Task: estimate the r²SCAN+rVV10 result for triisobutylaluminium adsorbed on SiOCH, modeled as methylated amorphous SiO2 with 2.8 Si-CH3 and 1.4 OH per nm² (surface cell area 1.45 nm²) (remark: not checked against measurements; crowded by its periodic images; one patch of a glass that a learned potential made; the slab may have a lower form).
Answer: molecular adsorption energy, E(surface + molecule) − E(surface) − E(molecule) -1.30 eV